First-principles data

We ran DFT-PBEsol on perovskite CaHfO3 ((001) film at 0% biaxial strain, space group Pnma) (remark: not checked against measurements; functionals give different space groups) and found that its computed E_gap is 4.45 eV.
We ran DFT (r2SCAN) on antipolar Pbca HfO2 co-doped with 12.5% Al and 6.25% Ge on the cation sublattice and charge-compensated by 3.12% vacancies on the O sublattice (unstressed, disorder represented by a single Hf26Al4Ge2O62 quasirandom cell) (remark: not checked against measurements) and found that its computed E_gap (counting any defect levels) is 4.56 eV.
When a parallel bilayer of H-MoTe2 in AbA BcB stacking (at -2% biaxial strain, sites lettered from the bottom, anions in capitals) is calculated with HSE06 on r2SCAN+rVV10 geometries (remark: not checked against measurements), the computed E_gap is 1.42 eV.
We ran HSE06 on r2SCAN+rVV10 geometries on Pca21-phase HfO2 with Ce on 6.25% of cation sites, the Ce dopants taking adjacent cation planes normal to the polar phase's c axis in succession (polarization flipped uniformly in a stress-free Hf30Ce2O64 cell, polar layers and nonpolar spacers trading roles) (remark: another path to the same state is lower) and found that its computed E_gap (at the transition state) is 4.17 eV.